Calculated properties

- Na2GeSe3 (#14): r²SCAN+rVV10 atomic volume 26 Å3/atom
- (010) ZnCd3S4 surface (#31): RPBE (remark: on (010), nearest to Cd and S) RPBE activation energy for H2 dissociation from the gas phase 1.00 eV, transition-state energy ETS for dissociative adsorption of H2 with the RPBE functional 1.00 eV, RPBE dissociative adsorption energy of H2 (adjacent fragments) 0.78 eV
- Pt7Ag4 (R-3m): r2SCAN magnetization M 0.0 μ_B/atom
- SrMgAg (Pnma): r2SCAN atomic volume 28 Å3/atom
- Lu3Th (P63/mmc): r2SCAN incompressibility 47 GPa
- LaCuSe2 (P21/c), (001) surface: r2SCAN specific surface energy 0.5 J m-2
- (023) AlZr4C2 surface (#63): r2SCAN specific surface energy 1.9 J m-2
- (101) BiY2O2 surface (#139): r²SCAN+rVV10 work function Φ 4.0 eV